Simulation summary

Task: estimate the DFT (r2SCAN) result for orthorhombic Ti4Sr4O11 (Amm2).
Answer: nearest-neighbour bond length d(Ti–O) 1.89 Å and nearest-neighbour bond length d(Sr–O) 2.66 Å

Q: What does DFT (r2SCAN) give for hexagonal Zr4SiC3 (P6_3/mmc)?
A: The nearest-neighbour bond length d(Zr–C) is 2.27 Å and the nearest-neighbour bond length d(Zr–Si) is 2.85 Å.

Task: estimate the r2SCAN+rVV10 result for AgGaTeS (Cc).
Answer: nearest-neighbour bond length d(Ga–S) 2.30 Å, nearest-neighbour bond length d(Ag–S) 2.53 Å and nearest-neighbour bond length d(Ga–Te) 2.60 Å

Task: estimate the DFT (r2SCAN) result for Gd2ZnO4 (C2/m).
Answer: nearest-neighbour bond length d(Zn–O) 1.84 Å and nearest-neighbour bond length d(Gd–O) 2.26 Å

Q: What does r2SCAN+U give for orthorhombic CrO2 (Pnma)?
A: The nearest-neighbour bond length d(Cr–O) is 1.86 Å.

Q: What does r2SCAN+rVV10 give for tetragonal SnMg2SiAs4 (I-4)?
A: The nearest-neighbour bond length d(Si–As) is 2.35 Å, the nearest-neighbour bond length d(Mg–As) is 2.59 Å and the nearest-neighbour bond length d(Sn–As) is 2.61 Å.

Task: estimate the r2SCAN+rVV10 result for monoclinic TiCu2S3 (P2_1/m).
Answer: nearest-neighbour bond length d(Ti–S) 2.25 Å and nearest-neighbour bond length d(Cu–S) 2.28 Å

Task: estimate the r2SCAN+rVV10 result for rhombohedral CaBaSbI (R-3m).
Answer: nearest-neighbour bond length d(Ca–Sb) 3.14 Å and nearest-neighbour bond length d(Ba–I) 3.42 Å

Q: What does r2SCAN+rVV10 give for TlAg2IrBr8 (P2/m)?
A: The nearest-neighbour bond length d(Ir–Br) is 2.48 Å, the nearest-neighbour bond length d(Tl–Br) is 2.80 Å and the nearest-neighbour bond length d(Ag–Br) is 2.81 Å.

Task: estimate the DFT (r2SCAN) result for orthorhombic NiBaO2 (Cmcm).
Answer: nearest-neighbour bond length d(Ni–O) 1.88 Å and nearest-neighbour bond length d(Ba–O) 2.70 Å

Q: What does DFT (r2SCAN) give for monoclinic Cr2NiS4 (C2/m)?
A: The nearest-neighbour bond length d(Cr–S) is 2.35 Å and the nearest-neighbour bond length d(Ni–S) is 2.37 Å.

Task: estimate the r2SCAN+rVV10 result for monoclinic ZrInI6 (C2).
Answer: nearest-neighbour bond length d(Zr–I) 2.87 Å and nearest-neighbour bond length d(In–I) 3.01 Å

Q: What does DFT (r2SCAN) give for cubic InMn3C (Pm-3m)?
A: The nearest-neighbour bond length d(Mn–C) is 2.04 Å and the nearest-neighbour bond length d(Mn–In) is 2.89 Å.

Q: What does r2SCAN+rVV10 give for orthorhombic Sn2CaO3 (Pnma)?
A: The nearest-neighbour bond length d(Sn–O) is 2.05 Å and the nearest-neighbour bond length d(Ca–O) is 2.31 Å.

Q: What does DFT (r2SCAN) give for rhombohedral SmPm3O6 (R-3)?
A: The nearest-neighbour bond length d(Pm–O) is 2.30 Å and the nearest-neighbour bond length d(Sm–O) is 2.31 Å.

Task: estimate the DFT (r2SCAN) result for monoclinic Al2Ca3As4 (C2/c).
Answer: nearest-neighbour bond length d(Al–As) 2.44 Å and nearest-neighbour bond length d(Ca–As) 2.90 Å

Q: What does DFT (r2SCAN) give for X1-La2SiO5?
A: The nearest-neighbour bond length d(Si–O) is 1.61 Å and the nearest-neighbour bond length d(La–O) is 2.39 Å.

Task: estimate the DFT (r2SCAN) result for Sr2MnGe2OS6 (P-421m).
Answer: nearest-neighbour bond length d(Ge–O) 1.84 Å, nearest-neighbour bond length d(Ge–S) 2.15 Å, nearest-neighbour bond length d(Mn–S) 2.39 Å and nearest-neighbour bond length d(Sr–O) 2.83 Å

Q: What does DFT (r2SCAN) give for rhombohedral PdZnF6 (R-3)?
A: The nearest-neighbour bond length d(Pd–F) is 1.92 Å and the nearest-neighbour bond length d(Zn–F) is 2.01 Å.

Q: What does DFT (r2SCAN) give for tetragonal Rh3P2 (P-4m2)?
A: The nearest-neighbour bond length d(Rh–P) is 2.31 Å.

Task: estimate the r2SCAN+rVV10 result for monoclinic RhTa2S6 (C2/m).
Answer: nearest-neighbour bond length d(Rh–S) 2.32 Å and nearest-neighbour bond length d(Ta–S) 2.47 Å

Task: estimate the DFT (r2SCAN) result for Ti3P (P42/n).
Answer: nearest-neighbour bond length d(Ti–P) 2.48 Å

Task: estimate the DFT (r2SCAN) result for Sr(SCN)2 (C2/c).
Answer: nearest-neighbour bond length d(C–N) 1.18 Å, nearest-neighbour bond length d(C–S) 1.62 Å and nearest-neighbour bond length d(Sr–N) 2.67 Å

Q: What does DFT (r2SCAN) give for PuNi3-type Co3Gd?
A: The first-neighbor distance r(Co–Co) is 2.35 Å and the nearest-neighbour bond length d(Gd–Co) is 2.93 Å.